Relaxed structures from a DFT study of amorphous Ru48Al12N40; melt-quenched

They can include metastable forms, forms that only their symmetry keeps from distorting, and reference structures, such as a clean host or a free molecule. Many lattices were held, and may come from another functional. Learned potentials proposed many of the starting structures, and made any amorphous part.

A cell of the glass (17 Al, 56 N and 67 Ru atoms), relaxed in PBEsol with its volume free:
140
Lattice="11.8009 0 0 0 11.8009 0 0 0 11.8009" pbc="T T T"
N 10.98 0.381 0.138
N 6.491 1.707 0.066
Ru 2.075 2.378 0.133
N 5.87 7.658 0.067
Ru 7.248 9.08 0.388
Ru 9.236 11.155 0.357
Ru 7.533 6.539 0.509
Ru 0.109 6.426 0.673
N 0.347 8.356 0.693
Ru 4.644 1.45 0.849
N 6.879 4.651 0.808
N 8.835 8.098 0.795
Ru 2.374 4.855 0.935
Al 0.82 11.689 0.94
Ru 4.791 4.096 1.137
Ru 9.918 1.875 1.23
Ru 4.111 10.717 1.341
Ru 8.806 4.34 1.445
N 3.142 8.948 1.36
Ru 5.012 8.362 1.653
N 7.925 11.371 1.782
Ru 7.088 1.3 1.945
N 1.63 1.506 1.856
N 0.552 4.985 1.96
N 8.428 2.66 2.232
Ru 0.376 3.046 2.213
Ru 9.694 7.552 2.395
Ru 3.043 2.837 2.472
Al 0.557 8.915 2.504
N 0.847 10.734 2.493
Ru 6.548 10.256 2.594
Ru 6.564 5.154 2.825
N 10.927 1.325 2.894
N 5.426 6.784 2.895
Ru 7.208 7.781 3.031
Ru 9.216 0.181 3.097
Ru 3.859 5.486 3.05
Ru 2.841 7.909 3.054
Ru 2.497 0.069 3.164
Ru 4.988 0.46 3.282
Ru 0.339 6.191 3.435
N 10.763 8.699 3.506
N 2.171 6.158 3.597
Ru 9.045 5.608 3.731
Ru 5.232 3.022 3.829
Al 0.02 11.67 3.845
Ru 4.276 9.919 3.952
Ru 7.988 2.858 4.178
N 0.901 3.068 4.19
Ru 9.058 9.511 4.181
N 9.698 3.949 4.345
Ru 10.864 2.46 4.538
N 10.23 11.049 4.522
N 6.609 4.221 4.569
Ru 2.562 2.191 4.723
N 2.83 8.806 4.75
Ru 7.092 0.194 4.785
Ru 5.465 7.024 4.856
N 5.494 1.343 4.957
N 1.579 11.4 5.013
Ru 10.542 7.493 5.066
Ru 6.429 9.436 5.141
Al 3.642 4.55 5.353
N 11.651 5.885 5.386
Ru 7.975 7.372 5.539
Ru 3.457 11.795 5.548
N 8.059 1.609 5.709
Al 0.655 4.16 5.763
Ru 9.606 0.51 5.861
Ru 1.566 9.693 5.882
Ru 9.991 4.816 6.094
N 0.258 8.31 6.123
N 9.214 8.816 6.081
Ru 4.164 8.835 6.228
Ru 6.745 5.252 6.269
N 4.842 5.692 6.25
Ru 0.864 0.943 6.39
Ru 4.517 2.262 6.378
N 2.157 5.014 6.401
N 6.539 10.995 6.361
Al 1.246 6.711 6.779
Ru 8.092 3.105 6.923
Ru 8.25 10.226 6.947
N 6.179 3.238 7.057
Ru 10.7 2.418 7.307
N 0.88 2.716 7.304
Ru 10.803 9.252 7.302
N 2.802 7.665 7.408
Ru 6.422 8.049 7.713
Al 3.963 6.24 7.807
Ru 8.715 6.395 7.75
Al 5.298 11.172 7.758
Al 2.353 3.849 7.862
N 9.151 4.514 7.861
Ru 3.148 0.667 8.029
N 4.932 9.361 8.103
Ru 1.125 10.75 8.13
Ru 10.488 11.747 8.078
N 3.653 2.565 8.206
N 0.411 6.296 8.501
N 7.822 9.148 8.522
Ru 5.58 2.181 8.603
Ru 8.248 1.177 8.725
Ru 10.85 4.784 8.745
Al 3.23 8.872 8.79
N 6.418 0.476 8.949
Ru 0.636 1.454 8.903
N 3.04 5.089 9.039
Al 6.675 5.493 9.012
N 5.303 6.769 9.015
N 11.798 9.324 9.023
N 2.82 10.749 9.059
Ru 10.901 7.572 9.168
N 11.172 2.968 9.576
Ru 8.893 10.429 9.609
N 5.97 3.899 9.729
Al 1.812 6.275 9.804
Ru 8.349 7.828 9.806
N 1.948 1.596 10.244
N 8.497 2.283 10.17
Al 4.179 4.21 10.216
N 2.817 7.856 10.342
Ru 11.452 10.717 10.34
Ru 10.21 1.402 10.42
N 7.86 5.99 10.436
Al 4.516 7.042 10.732
Ru 2.878 11.784 10.727
Al 6.354 0.185 10.811
Ru 9.796 5.939 10.847
Al 7.109 3.304 11.103
N 7.621 10.674 11.095
Ru 11.606 3.792 11.287
N 1.124 5.281 11.256
N 1.398 10.572 11.363
Ru 10.397 8.468 11.53
N 4.648 11.568 11.473
N 3.927 2.905 11.554
N 9.83 4.265 11.704
N 4.02 5.484 11.684
Al 1.975 8.836 11.678

A cell of the glass (17 Al, 56 N and 67 Ru atoms), relaxed in PBEsol with its volume free:
140
Lattice="11.8133 0 0 0 11.8133 0 0 0 11.8133" pbc="T T T"
Ru 6.94 9.456 0.013
N 9.405 4.077 0.175
Ru 4.003 4.228 0.213
Ru 0.31 7.757 0.229
Ru 10.322 0.581 0.408
N 1.408 0.944 0.537
Ru 2.854 7.177 0.506
Ru 1.359 4.06 0.645
N 6.867 5.599 0.634
N 0.303 5.78 0.623
Ru 5.553 7.155 0.569
Ru 9.566 9.643 0.627
N 8.707 11.369 0.637
N 4.215 5.866 1.127
N 4.038 10.308 1.078
N 2.886 3.045 1.273
N 11.398 9.163 1.372
N 5.778 2.962 1.492
Ru 6.643 1.069 1.621
Ru 2.633 11.571 1.631
Ru 9.983 2.958 1.752
N 9.282 6.152 1.804
N 6.161 8.555 1.752
N 0.124 3.197 1.873
Al 4.236 1.943 2.024
Ru 0.221 1.246 2.17
Al 6.746 4.469 2.178
Ru 1.415 9.076 2.216
Al 5.932 10.537 2.246
Ru 1.02 6.298 2.313
Ru 4.148 8.751 2.455
N 10.076 1.104 2.572
N 8.521 6.597 2.648
Ru 8.604 11.483 2.596
N 8.46 3.849 2.893
Ru 3.67 6.049 2.922
Ru 10.746 9.553 3.13
N 1.822 0.689 3.219
Ru 7.638 8.2 3.193
N 2.838 10.132 3.15
Ru 10.021 5.109 3.355
N 7.312 10.184 3.45
N 7.436 1.067 3.456
N 5.631 5.171 3.56
N 4.276 2.178 3.832
Ru 0.198 3.409 3.803
N 4.372 7.501 3.97
N 9.355 8.594 3.993
Al 1.096 10.807 4.05
Ru 11.523 7.229 4.179
Ru 10.635 0.215 4.333
Al 8.054 2.671 4.317
Ru 2.46 7.836 4.256
Al 5.763 1.168 4.448
Al 2.585 1.913 4.39
N 1.905 3.671 4.609
Al 4.97 3.769 4.561
Al 5.978 6.728 4.601
Ru 1.574 5.534 4.757
Ru 8.586 10.13 4.915
N 11.594 1.819 4.993
Ru 3.592 10.165 5.002
N 10.257 5.986 5.079
N 6.45 2.708 5.273
N 4.9 11.584 5.373
N 9.291 2.979 5.737
Ru 9.384 7.657 5.703
Ru 11.144 9.869 5.947
Ru 0.915 0.477 6.023
Ru 10.739 4.308 5.992
N 9.813 11.313 6.029
N 3.028 8.545 6.068
N 2.438 1.709 6.294
N 4.281 4.112 6.28
Ru 1.036 7.482 6.365
N 7.41 10.342 6.448
N 5.479 6.759 6.463
Ru 10.454 1.598 6.583
Al 2.464 3.652 6.594
N 10.999 8.053 6.661
N 2.198 5.847 6.775
Ru 3.434 0.059 6.885
Al 5.839 3.289 6.903
Ru 1.725 9.896 6.868
Ru 5.557 10.512 6.904
N 0.513 3.897 7.081
N 8.326 7.016 7.225
Al 4.557 8.272 7.179
N 7.244 4.492 7.419
Ru 8.614 3.263 7.529
Ru 4.049 5.734 7.525
Al 8.663 11.261 7.555
Ru 7.56 8.747 7.657
N 8.617 1.267 7.964
Ru 0.536 5.606 8.029
Ru 6.651 6.159 7.986
Al 9.396 5.623 8.222
Ru 11.779 11.361 8.166
Al 1.68 1.521 8.324
N 5.39 2.317 8.428
Ru 11.414 8.61 8.441
N 4.303 10.931 8.432
N 2.551 3.161 8.48
Ru 11.117 3.275 8.499
N 3.662 7.556 8.758
N 10.741 6.724 8.986
Al 1.956 8.289 9.014
N 6.146 8.55 9.014
N 10.085 11.133 9.147
Ru 7.135 1.8 9.207
N 5.055 5.144 9.15
Ru 2.436 11.051 9.19
Ru 4.519 0.859 9.4
Ru 4.104 3.46 9.538
Ru 9.881 1.243 9.58
Ru 5.989 10.478 9.608
N 1.544 5.737 9.718
N 8.147 5.773 9.678
Ru 8.569 9.983 9.738
Ru 1.434 3.817 9.943
Ru 3.473 5.873 10.128
Ru 7.517 7.625 10.088
Al 4.685 8.291 10.275
N 7.055 3.341 10.48
Ru 10.105 7.92 10.479
Ru 11.192 10.295 10.53
Ru 0.603 0.825 10.578
Ru 6.425 5.221 10.558
Ru 11.502 5.638 10.564
N 1.256 10.724 10.654
N 1.834 8.116 10.914
Ru 10.986 3.129 11.101
Ru 7.38 0.109 11.159
Ru 5.73 2.23 11.404
Ru 8.517 2.43 11.351
Ru 2.917 1.84 11.493
Ru 2.754 9.725 11.538
Ru 8.744 5.935 11.708
N 8.525 8.027 11.788
Ru 4.996 11.524 11.776
